DFT results

[r2SCAN meta-GGA] MgZn2O3 [P3m1], +2.4% uniaxial strain along [11-20], other dimensions held: static ε_r = 8.2
[DFT (PBEsol)] rhombohedral Al1 O6 Sb1 Zn2 [R3, no. 146]: static ε_r = 15.7
[DFT (PBEsol)] anatase-type SnO2 [I41/amd], on the lattice of ZrO2: static ε_r = 10.1; vs experiment: unstrained SnO2 (P42/mnm): static permittivity = 9 (ceramic)
[DFT (PBEsol)] rhombohedral Li6 O6 U1 [R3̄m, no. 166], (0001)-plane biaxial strain: +2%: static ε_r = 7.2
[DFT (PBEsol)] hexagonal Na1 O1 [P6₃/mmc, no. 194]: static ε_r = 7.0
[DFT (PBEsol)] Ca2MgS3 [P-3m1]: static ε_r = 12.8
[r2SCAN meta-GGA] trigonal ordered Mg₀.₅Cd₀.₂₅Zn₀.₂₅O [P3m1, no. 156] (remark: doubtful): static ε_r = 7.7
[DFT (PBEsol)] tetragonal Hg1 O6 Ta2 [P4₂/mnm, no. 136]: static ε_r = 39.1
[DFT (PBEsol)] tetragonal Br2 F1 H1 Sr2 [P4̄m2, no. 115]: static ε_r = 9.3
[DFT (PBEsol)] LiZrPtGa [F-43m]: static ε_r = 24.9
[DFT (PBEsol)] triclinic Ag1 Br3 Cl1 Ga1 [P1, no. 1]: static ε_r = 5.6
[DFT (PBEsol)] KO2I [C2/c] (remark: doubtful): static ε_r = 6.0
[DFT (PBEsol)] Na2ScSbS4 [P2/m]: static ε_r = 25.8
[r2SCAN+D3(BJ)] triclinic CH₇Ga₃O [P1̄, no. 2]: static ε_r = 4.5
[DFT (PBEsol)] tetragonal ordered Hf₀.₇₅Zr₀.₂₅O₂ [I4̄2m, no. 121], (001)-plane biaxial strain: -1%: static ε_r = 50.9
[DFT (PBEsol)] orthorhombic Al4 As1 N1 P2 [Pmm2, no. 25] (remark: doubtful): static ε_r = 12.8